trigonal Hf2PS2 (P-3m1)
functional: r2SCAN+rVV10
net magnetization: 0.00 Bohr magnetons per atom